* ZnHg₄CdS₆ (Cm): PET-OMat-S (machine-learned potential) incompressibility 52 GPa
* dicobalt carbide (Pnnm): DFT-PBEsol incompressibility 289 GPa
* Si₃Ge₂Sn (Cm): DFT-PBEsol incompressibility 74 GPa
* NaZnHgGaO4 (I-4): MACE-MPA-0+D3(BJ) (machine-learned potential) incompressibility 91 GPa